Calculations on Sr5Cu4 (space group P63/mcm) with r2SCAN meta-GGA yield an imaginary part of the dielectric constant due to interband transitions at 3 eV of 5.6 and an imaginary part of the dielectric constant due to interband transitions at 5 eV of 2.2. Calculations on Sc6FeSb2 (space group P-62m) with r2SCAN meta-GGA yield an imaginary part of the dielectric constant due to interband transitions at 3 eV of 12 and an imaginary part of the dielectric constant due to interband transitions at 5 eV of 7.7. Calculations on Ba2AuBi3 (space group Pmm2) with r2SCAN+rVV10 yield an imaginary part of the dielectric constant due to interband transitions at 3 eV of 9.8 and an imaginary part of the dielectric constant due to interband transitions at 5 eV of 6.8. With r2SCAN meta-GGA, we obtain for Sr2Ir2O7 (space group Fd-3m) an imaginary part of the dielectric constant due to interband transitions at 3 eV of 2.5 and an imaginary part of the dielectric constant due to interband transitions at 5 eV of 3.2. Calculations on Hf2MoPd (space group P4/mmm) with r2SCAN meta-GGA yield an imaginary part of the dielectric constant due to interband transitions at 3 eV of 17 and an imaginary part of the dielectric constant due to interband transitions at 5 eV of 13. Calculations on Mg2Cu2Au3 (space group Cmmm) with r2SCAN meta-GGA yield an imaginary part of the dielectric constant due to interband transitions at 0.5 eV of 56, an imaginary part of the dielectric constant due to interband transitions at 0.75 eV of 29, an imaginary part of the dielectric constant due to interband transitions at 1 eV of 19, an imaginary part of the dielectric constant due to interband transitions at 1.25 eV of 21, an imaginary part of the dielectric constant due to interband transitions at 1.5 eV of 13 and an imaginary part of the dielectric constant due to interband transitions at 2 eV of 10. Calculations on Pd8Cu2Se (space group Immm) with r2SCAN meta-GGA yield an imaginary part of the dielectric constant due to interband transitions at 0.5 eV of 82, an imaginary part of the dielectric constant due to interband transitions at 0.75 eV of 71, an imaginary part of the dielectric constant due to interband transitions at 1 eV of 50, an imaginary part of the dielectric constant due to interband transitions at 1.25 eV of 36, an imaginary part of the dielectric constant due to interband transitions at 1.5 eV of 27 and an imaginary part of the dielectric constant due to interband transitions at 2 eV of 18. Calculations on MgFe3Rh4 (space group Pmmm) with r2SCAN meta-GGA yield an imaginary part of the dielectric constant due to interband transitions at 0.5 eV of 11, an imaginary part of the dielectric constant due to interband transitions at 0.75 eV of 11, an imaginary part of the dielectric constant due to interband transitions at 1 eV of 21, an imaginary part of the dielectric constant due to interband transitions at 1.25 eV of 29, an imaginary part of the dielectric constant due to interband transitions at 1.5 eV of 33 and an imaginary part of the dielectric constant due to interband transitions at 2 eV of 32. Calculations on Sc4Rh2Cu (space group R-3m) with r2SCAN meta-GGA yield an imaginary part of the dielectric constant due to interband transitions at 3 eV of 10 and an imaginary part of the dielectric constant due to interband transitions at 5 eV of 10. With r2SCAN meta-GGA, we obtain for Au7In2Ga2 (space group C2/m) an imaginary part of the dielectric constant due to interband transitions at 3 eV of 7.9 and an imaginary part of the dielectric constant due to interband transitions at 5 eV of 4.2. Calculations on Y4AuGe8 (space group Pmm2) with r2SCAN meta-GGA yield an imaginary part of the dielectric constant due to interband transitions at 0.5 eV of 53, an imaginary part of the dielectric constant due to interband transitions at 0.75 eV of 39, an imaginary part of the dielectric constant due to interband transitions at 1 eV of 34, an imaginary part of the dielectric constant due to interband transitions at 1.25 eV of 30, an imaginary part of the dielectric constant due to interband transitions at 1.5 eV of 29 and an imaginary part of the dielectric constant due to interband transitions at 2 eV of 21. Calculations on DyBe13 (space group Fm-3c) with r2SCAN meta-GGA yield an imaginary part of the dielectric constant due to interband transitions at 0.5 eV of 56, an imaginary part of the dielectric constant due to interband transitions at 0.75 eV of 19, an imaginary part of the dielectric constant due to interband transitions at 1 eV of 14, an imaginary part of the dielectric constant due to interband transitions at 1.25 eV of 14, an imaginary part of the dielectric constant due to interband transitions at 1.5 eV of 13 and an imaginary part of the dielectric constant due to interband transitions at 2 eV of 17. Calculations on Sr3Ir2Sb3 (space group Cmcm) with r2SCAN+rVV10 yield an imaginary part of the dielectric constant due to interband transitions at 0.5 eV of 47, an imaginary part of the dielectric constant due to interband transitions at 0.75 eV of 22, an imaginary part of the dielectric constant due to interband transitions at 1 eV of 17, an imaginary part of the dielectric constant due to interband transitions at 1.25 eV of 13, an imaginary part of the dielectric constant due to interband transitions at 1.5 eV of 13 and an imaginary part of the dielectric constant due to interband transitions at 2 eV of 10. Calculations on LaAu8Zn4 (space group I4/mmm) with r2SCAN meta-GGA yield an imaginary part of the dielectric constant due to interband transitions at 3 eV of 5.9 and an imaginary part of the dielectric constant due to interband transitions at 5 eV of 5.9. Calculations on ScHf2Ir9 (space group P4/mmm) with r2SCAN meta-GGA yield an imaginary part of the dielectric constant due to interband transitions at 3 eV of 23 and an imaginary part of the dielectric constant due to interband transitions at 5 eV of 15. Calculations on La2CuAl6Si4 (space group R-3m) with r2SCAN meta-GGA yield an imaginary part of the dielectric constant due to interband transitions at 3 eV of 19 and an imaginary part of the dielectric constant due to interband transitions at 5 eV of 8.6. Calculations on MgCuSn2As4 (space group I-4) with r2SCAN+rVV10 yield an imaginary part of the dielectric constant due to interband transitions at 0.5 eV of 6.1, an imaginary part of the dielectric constant due to interband transitions at 0.75 eV of 10, an imaginary part of the dielectric constant due to interband transitions at 1 eV of 8.1, an imaginary part of the dielectric constant due to interband transitions at 1.25 eV of 4.1, an imaginary part of the dielectric constant due to interband transitions at 1.5 eV of 2.3 and an imaginary part of the dielectric constant due to interband transitions at 2 eV of 8.5. Calculations on Mo2CrGe (space group P42/mmc) with r2SCAN meta-GGA yield an imaginary part of the dielectric constant due to interband transitions at 0.5 eV of 78, an imaginary part of the dielectric constant due to interband transitions at 0.75 eV of 64, an imaginary part of the dielectric constant due to interband transitions at 1 eV of 42, an imaginary part of the dielectric constant due to interband transitions at 1.25 eV of 33, an imaginary part of the dielectric constant due to interband transitions at 1.5 eV of 31 and an imaginary part of the dielectric constant due to interband transitions at 2 eV of 32. Calculations on YIrH5 (space group Immm) with r2SCAN meta-GGA yield an imaginary part of the dielectric constant due to interband transitions at 0.5 eV of 0.00, an imaginary part of the dielectric constant due to interband transitions at 0.75 eV of 0.00, an imaginary part of the dielectric constant due to interband transitions at 1 eV of 0.01, an imaginary part of the dielectric constant due to interband transitions at 1.25 eV of 0.25, an imaginary part of the dielectric constant due to interband transitions at 1.5 eV of 0.68 and an imaginary part of the dielectric constant due to interband transitions at 2 eV of 1.3. With r2SCAN meta-GGA, we obtain for Sc6Ni5Ir (space group Cmmm) an imaginary part of the dielectric constant due to interband transitions at 0.5 eV of 49, an imaginary part of the dielectric constant due to interband transitions at 0.75 eV of 26, an imaginary part of the dielectric constant due to interband transitions at 1 eV of 15, an imaginary part of the dielectric constant due to interband transitions at 1.25 eV of 9.4, an imaginary part of the dielectric constant due to interband transitions at 1.5 eV of 8.0 and an imaginary part of the dielectric constant due to interband transitions at 2 eV of 6.6. With r2SCAN meta-GGA, we obtain for Ba3Pd2O7 (space group I4/mmm) an imaginary part of the dielectric constant due to interband transitions at 3 eV of 2.9 and an imaginary part of the dielectric constant due to interband transitions at 5 eV of 1.3. Calculations on Ti2Zn3 (space group I4/mmm) with r2SCAN meta-GGA yield an imaginary part of the dielectric constant due to interband transitions at 0.5 eV of 39, an imaginary part of the dielectric constant due to interband transitions at 0.75 eV of 34, an imaginary part of the dielectric constant due to interband transitions at 1 eV of 25, an imaginary part of the dielectric constant due to interband transitions at 1.25 eV of 23, an imaginary part of the dielectric constant due to interband transitions at 1.5 eV of 22 and an imaginary part of the dielectric constant due to interband transitions at 2 eV of 18. With r2SCAN+rVV10, we obtain for Ba2Eu2Sb2O (space group I4/mmm) an imaginary part of the dielectric constant due to interband transitions at 0.5 eV of 8.5, an imaginary part of the dielectric constant due to interband transitions at 0.75 eV of 7.3, an imaginary part of the dielectric constant due to interband transitions at 1 eV of 6.3, an imaginary part of the dielectric constant due to interband transitions at 1.25 eV of 3.8, an imaginary part of the dielectric constant due to interband transitions at 1.5 eV of 3.7 and an imaginary part of the dielectric constant due to interband transitions at 2 eV of 3.5. With r2SCAN meta-GGA, we obtain for Mn2CoNi2PtAl2 (space group P-4m2) an imaginary part of the dielectric constant due to interband transitions at 3 eV of 10 and an imaginary part of the dielectric constant due to interband transitions at 5 eV of 7.6. With r2SCAN meta-GGA, we obtain for VNi3Ga2 (space group P4/mmm) an imaginary part of the dielectric constant due to interband transitions at 3 eV of 13 and an imaginary part of the dielectric constant due to interband transitions at 5 eV of 9.7. Calculations on YTa6C3S6 (space group C2/m) with r2SCAN meta-GGA yield an imaginary part of the dielectric constant due to interband transitions at 0.5 eV of 25, an imaginary part of the dielectric constant due to interband transitions at 0.75 eV of 14, an imaginary part of the dielectric constant due to interband transitions at 1 eV of 10, an imaginary part of the dielectric constant due to interband transitions at 1.25 eV of 7.1, an imaginary part of the dielectric constant due to interband transitions at 1.5 eV of 6.5 and an imaginary part of the dielectric constant due to interband transitions at 2 eV of 6.5. With r2SCAN meta-GGA, we obtain for Ta2Cr3Si (space group R-3m) an imaginary part of the dielectric constant due to interband transitions at 0.5 eV of 74, an imaginary part of the dielectric constant due to interband transitions at 0.75 eV of 53, an imaginary part of the dielectric constant due to interband transitions at 1 eV of 46, an imaginary part of the dielectric constant due to interband transitions at 1.25 eV of 44, an imaginary part of the dielectric constant due to interband transitions at 1.5 eV of 40 and an imaginary part of the dielectric constant due to interband transitions at 2 eV of 31. Calculations on Mg14GaAl (space group Amm2) with r2SCAN meta-GGA yield an imaginary part of the dielectric constant due to interband transitions at 0.5 eV of 187, an imaginary part of the dielectric constant due to interband transitions at 0.75 eV of 131, an imaginary part of the dielectric constant due to interband transitions at 1 eV of 76, an imaginary part of the dielectric constant due to interband transitions at 1.25 eV of 45, an imaginary part of the dielectric constant due to interband transitions at 1.5 eV of 27 and an imaginary part of the dielectric constant due to interband transitions at 2 eV of 11. With r2SCAN meta-GGA, we obtain for Pd7AgGa2 (space group I4/mmm) an imaginary part of the dielectric constant due to interband transitions at 3 eV of 11 and an imaginary part of the dielectric constant due to interband transitions at 5 eV of 5.5. With r2SCAN meta-GGA, we obtain for Rh4PtGa5 (space group P4/mmm) an imaginary part of the dielectric constant due to interband transitions at 3 eV of 13 and an imaginary part of the dielectric constant due to interband transitions at 5 eV of 5.9. With r2SCAN meta-GGA, we obtain for Sc2HfGe2 (space group P4/mbm) an imaginary part of the dielectric constant due to interband transitions at 3 eV of 12 and an imaginary part of the dielectric constant due to interband transitions at 5 eV of 11. With r2SCAN meta-GGA, we obtain for Pd2PtP (space group Pnma) an imaginary part of the dielectric constant due to interband transitions at 0.5 eV of 62, an imaginary part of the dielectric constant due to interband transitions at 0.75 eV of 44, an imaginary part of the dielectric constant due to interband transitions at 1 eV of 37, an imaginary part of the dielectric constant due to interband transitions at 1.25 eV of 27, an imaginary part of the dielectric constant due to interband transitions at 1.5 eV of 24 and an imaginary part of the dielectric constant due to interband transitions at 2 eV of 18.